When Ca3MgC6 in Pm is calculated with DFT (PBEsol) (remark: doubtful: the cell and its end members may not have kept one structure), the energy of mixing from Mg2C3 and Ca2C3 in the Pnnm structure is 12.53 meV/atom. When CaMgC3 in Pmn21 is calculated with PET-MAD-S 1.6 (machine-learned potential) (remark: doubtful: the cell and its end members may not have kept one structure), the energy of mixing from Mg2C3 and Ca2C3 in the Pnnm structure is 18.89 meV/atom.